Calculations on the point defect Zn_i in 4H-SiC (4H polytype, +2 charge state, defect concentration 1×10²⁰ cm⁻³, free-carrier scattering neglected, RTA at 300 K) with HSE06 (partly with r²SCAN force constants) + T-matrix and Boltzmann transport (remark: the same calculation in r2SCAN missed its lab check on dopants that give free carriers; the defect's scattering is probably a little low) yield a phonon frequency (below which 50% of the heat is carried) of 2.4 THz and a phonon mean free path (below which 50% of the heat is carried) of 1800 nm.
Calculations on the F_i–H_i complex in diamond-cubic Ge (at the measured lattice, charge 0, C3v symmetry, local vibrational mode: the 3rd highest of 3, a bend or wag of H across its bonds to Ge and Ge, 2-fold degenerate) with DFT-PBEsol (remark: the structure may be metastable in r2SCAN) yield a harmonic wavenumber (64-site cell, one k-point) of 351 cm-1.
Calculations on a surface O atom (bonded to 3 Hf; 3.3 Å below the adsorbate-free surface's top heavy atom; one of 2 alike) beside intact adsorbed Hf(NMe2)4 on HfO2(-111) (monoclinic, fluorinated, F coverage 18.3 nm⁻²) (coverage = 0.76/nm2) with r²SCAN ΔSCF on r²SCAN+rVV10 geometries (remark: its lab check passed, but had no case like this; the surface is metastable, as it has a lower form; a bond of the surface opens) yield a core-level O 1s binding energy (from the vacuum level of the adsorbate-free surface, calibrated to one measured line) of 537.50 eV, a core-level O 1s binding-energy shift (relative to the substrate's own line) of -0.34 eV, an initial-state part of the O 1s shift (relative to the substrate's own line) of -0.35 eV and a final-state (screening) part of the O 1s shift (relative to the substrate's own line) of 0.01 eV.
Calculations on Au in Fm-3m (in shear on (001) along [110], other stresses relaxed) with DFT-r2SCAN (remark: past the first instability in r2SCAN) yield a distance between the Au-Au neighbours that the load stretches most (at 10.5% shear strain) of 3.061 Å, a distance between the Au-Au neighbours that the load stretches most (at 12.2% shear strain) of 3.088 Å, a distance between the Au-Au neighbours that the load stretches most (at 14% shear strain) of 3.116 Å, a distance between the Au-Au neighbours that the load stretches most (at 15.8% shear strain) of 3.143 Å and a distance between the Au-Au neighbours that the load stretches most (at 17.5% shear strain) of 3.171 Å.
With HSE06 ΔSCF on r²SCAN+rVV10 geometries, we obtain for a C atom (in CH4GaO; bonded to 3 H and Ga) of the adsorbed product of the step O-GaMe2* + H2O → O-GaMe(OH)* + CH4 (earlier: GaMe3 binds at O-H and loses Me as CH4) on amorphous InGaZnO4 with 6.9 OH groups/nm² (coverage = 0.86/nm2) (remark: not checked against measurements; one small patch, and a learned potential made the glass; the surface is metastable, as it has a lower form; the product may have lower forms) a core-level C 1s binding-energy shift (relative to C bonded to 3 H and Ga in gaseous GaMe3) of -0.07 eV.
Calculations on the gas-phase conversion of Ga(CH3)3 to Ga(CH3)2(OOH) via protonolysis by H2O2 with release of CH4 with ωB97X-D3(BJ) yield a reaction entropy at 298 K and 1 bar of -9.9 J/(mol K) and a zero-point contribution to the reaction enthalpy of 0.3 kJ/mol.
With r²SCAN on r²SCAN+rVV10 geometries, we obtain for the reaction Si-O + H2O → Si-OH + H-O of one molecule with one Si-O bond in amorphous organosilicate dielectric (SiCOH) averaging 0.67 methyl groups per silicon atom (simulated as Si27C18O45H54) (for one representative 1.63 Å Si–O bond, attacked Si coordinated by 3 O and 1 C, leaving O by 2 Si, Si–O–Si angle 145°) (remark: barely checked against measurements; the glass is a bond-switching model; probably about 0.2 eV too low, to judge by coupled cluster on molecules) a transition-state energy (relative to the free gas and the empty glass) of 1.55 eV and an activation barrier (from the molecule's lowest state beside the bond) of 1.86 eV.
With DFT-r2SCAN, we obtain for the Cl_O defect in a-In-Zn-O (In/Zn = 1/1) (replacing O that was bonded to In at 2.10, 2.14, 2.17 and 2.18 Å, Fermi energy at the conduction band edge, with respect to ½Cl2 and ½O2) (remark: a learned potential made the glass; not checked against measurements; one site in one model) a formation energy (charge +1) of 1.43 eV.
Calculations on antipolar orthorhombic (Pbca) Hf0.5Zr0.5O2 with Pb on 9.38% of the cation sites and compensating vacancies on 4.69% of the O sites (stress-free, one quasi-random Zr15Hf14Pb3O61 cell) with DFT-PBEsol (remark: not checked against measurements) yield a shortest edge of the pseudocubic cell of 4.994 Å, a middle edge of the pseudocubic cell of 5.132 Å and a longest edge of the pseudocubic cell of 5.274 Å.
With rev-vdW-DF2, we obtain for the reaction Al(CH3)2BrCl* + TaBr4* → Ta(CH3)Br4* + Al(CH3)BrCl* on the Al-terminated Al3Ta(110) surface (remark: this method missed its lab check; only an estimate, as no saddle converged) an activation barrier from the separately adsorbed reactants of 1.86 eV.
With DFT-r2SCAN, we obtain for the point defect C_i in TaN in #187 (another low site, C takes a site of N and pushes that atom out, C next to 1 N, host N displaced off the lattice sites, 0.61 Å from the nearest ideal N site) a vibrational energy ħω of C in the fixed host (lowest of three modes) of 52 meV, a vibrational energy ħω of C in the fixed host (middle of three modes) of 87 meV and a vibrational energy ħω of C in the fixed host (highest of three modes) of 152 meV.
With LDA on r²SCAN+rVV10 geometries, we obtain for Y dopant on the Zr site at the 180° (010) domain wall in orthorhombic Pca2_1 ZrO2 (defect at (0, 0, 0) of the nonpolar prototype cell, charge state -1, one per 54 Å² of a Pbca-type wall that reverses the tetragonal pattern, keeps polar-layer registry and moves with O crossing the cation plane) (remark: not checked against measurements; uncorrected for its images' field, which can attract the wall) a barrier for the wall to step through the defect (easier direction) of 0.735 eV, a barrier for the wall to step through the defect (harder direction) of 0.771 eV, a highest overall climb for the wall to pass the defect (easier direction) of 0.735 eV and a highest overall climb for the wall to pass the defect (harder direction) of 0.771 eV.